Crystal  System  Method  Remark  Infrared intensity (per cell, field normal to the surface) [km/mol]
OH-terminated α-cristobalite SiO₂(101) with 4.9 single Si-OH groups per nm²  band of the symmetric Sn-N stretch of N bonded to two C and Sn (mixed with the skeletal bend at N bonded to two C and Sn; one mode per cell) at the reacting site after the step O-SiMe3* + Sn(NMe2)4 → O-Sn(NMe2)3* + SiMe3(NMe2) (earlier: SiMe3(NMe2) binds at O-H and loses NMe2 as HNMe2), slab model with a cell area of 1.6 nm²  r2SCAN+rVV10  not checked against measurements; the product may have lower forms  0.5